First-principles data

Q: What does r2SCAN+rVV10//rev-vdW-DF2 give for CH3CH2CH2CH2 adsorbed on Rh(111) (remark: the same calculation in rev-vdW-DF2 missed its lab check; the slab's lower magnetic state isn't used)?
A: The formation energy referenced to gas-phase CH4 and H2 is 2.06 eV.